Calculated properties

compound & case & theory & remark & result \\
\hline
bare Ru(0001) slab & reaction SiH2(NEt2)2 → SiH(NEt2)2* + H* (SiH2(NEt2)2 = bis(diethylamino)silane) at a full inhibitor layer of aniline (bound by aniline → C6H6N* + ½ H2; 1.9 per nm²), cell footprint 1.57 nm², gas pressure set to 10 Pa & transition-state theory on optB88-vdW//r2SCAN+rVV10 & not checked against measurements; assumes that the H is carried off; with estimated vibrations & lg(r$_{net}$ / s⁻¹) per site, competing pathways excluded, T = 150 °C 4.3; lg(r$_{net}$ / s⁻¹) per site, competing pathways excluded, T = 250 °C 4.2; lg(r$_{net}$ / s⁻¹) per site, competing pathways excluded, T = 350 °C 4.2 \\
amorphous Si3N4 with 4.3 NH2 and 4.3 NH per nm² & reaction Mo(CO)6 → MoC6O6(NH2)* (in which the surface's Si-N bond parts, with what it took from the surface in brackets) at a full inhibitor layer of CF3COOH (bound by CF3COOH + NH2* → C2O2F3* + NH3; 3.4 per nm²), 1.16 nm² cell, gas at 10 Pa & transition-state theory on r2SCAN+rVV10 & not checked against measurements; its edge-sharing tetrahedra may be unusually reactive; one patch of a glass that a learned potential made; the slab has a lower form; with estimated vibrations & lg(r$_{net}$ / s⁻¹) per site, competing pathways excluded, T = 150 °C -19.7; lg(r$_{net}$ / s⁻¹) per site, competing pathways excluded, T = 250 °C -16.0; lg(r$_{net}$ / s⁻¹) per site, competing pathways excluded, T = 350 °C -13.5 \\
amorphous SiO2 with 4.1 OH per nm² & reaction OH* + nPrCOOH → C4H7O2* + H2O (nPrCOOH = butanoic acid), 1.45 nm² cell, gas at 10 Pa & transition-state theory on optB88-vdW//r2SCAN+rVV10 & r2SCAN+rVV10 missed its lab check on sticking probabilities; one patch of a glass that a learned potential made; the slab has a lower form & lg(r$_{net}$ / s⁻¹) per site, competing pathways excluded, T = 150 °C 0.0; lg(r$_{net}$ / s⁻¹) per site, competing pathways excluded, T = 250 °C 1.5; lg(r$_{net}$ / s⁻¹) per site, competing pathways excluded, T = 350 °C 1.0; lg(r$_{net}$ / s⁻¹) per site, competing pathways excluded, T = 450 °C 0.7 \\
bare W(110) slab & reaction [S]* + Hf(NMe2)4 → NMe2* + [S]Hf(NMe2)3* (Hf(NMe2)4 = tetrakis(dimethylamido)hafnium) at a full inhibitor layer of benzenethiol (bound by PhSH → C6H5* + S* + ½ H2; 2.0 per nm²), cell footprint 1.48 nm², gas pressure set to 10 Pa & transition-state theory on r2SCAN+rVV10 & not checked against measurements; an unconfirmed saddle; the product can fall back, so it assumes a further step that takes 1 s; with estimated vibrations & lg(r$_{net}$ / s⁻¹) per site, competing pathways excluded, T = 150 °C -14.1; lg(r$_{net}$ / s⁻¹) per site, competing pathways excluded, T = 250 °C -14.0; lg(r$_{net}$ / s⁻¹) per site, competing pathways excluded, T = 350 °C -14.8 \\
amorphous Al$_2$O$_3$ with 7.2×10¹⁴ OH/cm² & reaction O-H* + MoCl5 → O-MoCl4* + HCl at a full inhibitor layer of butylphosphonic acid (bound by BuPO3H2 + OH* → PC4H10O3* + H2O; 5.4 per nm²), less one molecule per cell,, cell footprint 1.11 nm², gas pressure set to 10 Pa & transition-state theory on rev-vdW-DF2//r2SCAN+rVV10 & not checked against measurements; from a constrained structure, not a true saddle; one patch of a glass that a learned potential made; the reference layer relaxed to a lower form; the slab has a lower form; the true top may be higher; with estimated vibrations & lg(r$_{net}$ / s⁻¹) per site, competing pathways excluded, T = 250 °C -17.4; lg(r$_{net}$ / s⁻¹) per site, competing pathways excluded, T = 400 °C -14.1; lg(r$_{net}$ / s⁻¹) per site, competing pathways excluded, T = 550 °C -11.9 \\
bare Cu(111) slab & reaction SiH2I2 → SiH2I* + I* at a full inhibitor layer of aniline (bound by aniline → C6H6N* + ½ H2; 5.4 per nm²), less one molecule per cell,, cell footprint 1.48 nm², gas pressure set to 10 Pa & transition-state theory on r2SCAN+rVV10 & not checked against measurements; from a constrained structure, not a true saddle; the product can fall back, so it assumes a further step that takes 1 s; the top may be a constrained point on the way into the layer; with estimated vibrations & lg(r$_{net}$ / s⁻¹) per site, competing pathways excluded, T = 250 °C -8.0; lg(r$_{net}$ / s⁻¹) per site, competing pathways excluded, T = 400 °C -9.0; lg(r$_{net}$ / s⁻¹) per site, competing pathways excluded, T = 550 °C -9.5 \\
amorphous HfO$_2$ with 6.7×10¹⁴ OH/cm² & reaction Hf(NEtMe)4 → HfC12H32N4(H)* (in which the surface's O-H bond parts, with what it took from the surface in brackets; Hf(NEtMe)4 = tetrakis(ethylmethylamido)hafnium) at a full inhibitor layer of (dimethylamino)trimethylsilane (bound by SiMe3(NMe2) + H* → SiC3H9* + C2H7N; 2.5 per nm²), less one molecule per cell,, cell footprint 1.19 nm², gas pressure set to 10 Pa & transition-state theory on HSE06-D3(BJ)//r2SCAN+rVV10 & not checked against measurements; a product has no bond to the surface, and might desorb; crowded by its periodic images; one patch of a glass that a learned potential made; the product can fall back, so it assumes a further step that takes 1 s; with estimated vibrations & lg(r$_{net}$ / s⁻¹) per site, competing pathways excluded, T = 150 °C -6.9; lg(r$_{net}$ / s⁻¹) per site, competing pathways excluded, T = 250 °C -9.4; lg(r$_{net}$ / s⁻¹) per site, competing pathways excluded, T = 350 °C -11.1 \\